With r2SCAN+rVV10, we obtain for VO2F in Cc a wavenumber of the softest optical phonon of 112 cm⁻¹ and a highest Γ-point phonon frequency including LO–TO splitting of 1041 cm⁻¹.

Calculations on BaPb2F6 in I4/mmm with r2SCAN+rVV10 yield a wavenumber of the softest optical phonon of 50 cm⁻¹ and a highest phonon frequency of 350 cm⁻¹.